DFT results

According to r²SCAN on r²SCAN+rVV10 geometries, a surface Si atom (bonded to 3 Si, and to Hf of the adsorbate; 0.3 Å below the adsorbate-free surface's top heavy atom) beside the adsorbed product of the step HfCp(NMe2)3 → Hf(C5H5)(NMe2)2* + NMe2* on bare Si(100), with buckled dimers (p(2×2)) (coverage 0.85 per nm²) (remark: the product may have lower forms) has a Bader charge of Si (ground state) of -0.23 e and a Bader charge of Si (with the core hole, counting its charge) of -1.39 e.
At the r²SCAN on r²SCAN+rVV10 geometries level, a Si atom (in Cl5Si2; bonded to 3 Cl and Si) of reacted Si2Cl6 (split into Cl5Si2 (on Al and O) and Cl (on Al)) on pristine α-Al2O3(0001) (θ = 0.73 nm⁻²) (remark: other products may be lower) shows a Bader charge of Si (ground state) of 1.92 e, a Bader charge of Si (with the core hole, counting its charge) of 1.29 e and an adsorbate's gain of Bader electrons with the core hole (which overstates the charge transfer) of 0.18.
According to r²SCAN on r²SCAN+rVV10 geometries, a surface Si atom (bonded to 3 N, and to O of the adsorbate; 1.4 Å below the adsorbate-free surface's top heavy atom) beside reacted butanal (turned into C4H10NO (with NH2 from the slab, on Si)) on (0001) face of beta-Si3N4 bearing 6.0 NH2 and 6.0 NH species per square nanometre (θ = 0.67 nm⁻²) (remark: other products may be lower) has a Bader charge of Si (ground state) of 3.12 e and a Bader charge of Si (with the core hole, counting its charge) of 3.17 e.
According to r2SCAN, the Ge–Mg complex (Ge_Si–Mg_Si) in quartz (silicon dioxide) [P3221] (net charge -2 e) has a Bader charge of Si (one atom 4.6 Å from the defect's centre) of 3.25 e and a Bader charge of O (one atom 5.0 Å from the defect's centre) of -1.63 e.
According to r2SCAN, Si substituting for Al (Si_Al) in nickel monoaluminide (NiAl) [Pm-3m] has a Bader charge of Si of 0.16 e, a magnetic moment of Si of 0.0 μB, a relaxation volume of -2.1 Å³, a shortest Si-Ni distance of 2.40 Å and a shortest Si-Al distance of 2.89 Å.
According to r2SCAN, Si on Ti's site at the stacking fault on (001) in TiSi2 [Fddd] (with a shift of 1/4[110], axes b < a < c) has a Bader charge of Si (on the site nearest the fault plane) of -0.16 e, a distance from Si to its nearest atom (on the site nearest the fault plane) of 2.432 Å, a Bader charge of Si (far from the fault) of -0.09 e, a distance from Si to its nearest atom (far from the fault) of 2.431 Å and a relaxation volume (far from the fault) of 1.3 Å³.
At the r²SCAN (VASP) level, substitutional Si on the Ge site at the I3 (T2) (0001) stacking fault in germanium (Ge) [P63/mmc] (net charge 0 e) shows a Bader charge of Si (on the site nearest the fault plane) of 0.3 e, a shortest Si-Ge distance (on the site nearest the fault plane) of 2.412 Å, a displacement of Si off its site (on the site nearest the fault plane) of 0.00 Å, a Bader charge of Si (far from the fault) of 0.3 e, a shortest Si-Ge distance (far from the fault) of 2.412 Å and a displacement of Si off its site (far from the fault) of 0.00 Å.
According to r2SCAN, a Si-on-Hf antisite (Si_Hf) in hafnon (hafnium orthosilicate) (charge -2, atom: Si with 4 O at 1.89 to 2.44 Å, part of the defect) has a Bader charge of Si (ground state) of 1.73 e and a change in the Bader charge of Si (from the perfect crystal) of -1.46 e.
According to r²SCAN on r²SCAN+rVV10 geometries, a Si atom (in Cl5Si2; bonded to 3 Cl and Si) of reacted Si2Cl6 (split into Cl5Si2 (on Co) and Cl (on Co and Si)) on Si-terminated bare CoSi2(111) surface (outermost trilayer Si-Co-Si) (θ = 0.91 nm⁻²) (remark: other products may be lower) has a Bader charge of Si (ground state) of 2.00 e, a Bader charge of Si (with the core hole, counting its charge) of 1.37 e and an adsorbate's gain of Bader electrons with the core hole (which overstates the charge transfer) of 0.61.
At the r²SCAN on r²SCAN+rVV10 geometries level, a surface Si atom (bonded to H, 4 Ni and Si; 0.1 Å above the adsorbate-free surface's top heavy atom) beside reacted HI (split into I (on Si) and H (on Si)) on clean NiSi(010) slab (Miller indices referred to the Pnma cell with b shortest) (θ = 0.89 nm⁻²) (remark: the thin slab distorts; the surface is metastable, as it has a lower form; other products may be lower) shows a Bader charge of Si (ground state) of 0.86 e and a Bader charge of Si (with the core hole, counting its charge) of -0.06 e.
According to r2SCAN, the B–H complex (B_C–H_i) in 4H-silicon carbide [P63mc] (4H structure, charge state 0, at the carbon site coordinated by 4 silicon atoms at 1.89 Å) has a Bader charge of Si (mean over 2 atoms 1.8 Å from the defect's centre) of 2.64 e, a Bader charge of Si (mean over 2 atoms 2.3 Å from the defect's centre) of 2.59 e, a Bader charge of C (mean over 4 atoms 2.7 Å from the defect's centre) of -2.72 e, a Bader charge of Si (mean over 2 atoms 3.1 Å from the defect's centre) of 2.73 e, a Bader charge of C (mean over 2 atoms 3.2 Å from the defect's centre) of -2.74 e and a Bader charge of C (mean over 3 atoms 3.5 Å from the defect's centre) of -2.73 e.
At the r2SCAN level, substitutional silicon on an titanium site in a-TiN (mean value over the sites sampled) (remark: a learned potential made the glass) shows a Bader charge of Si of 2.57 e, a Bader volume of Si of 6.0 Å³, a magnetic moment of Si of 0.0 μB and a distance from Si to its nearest atom of 1.77 Å.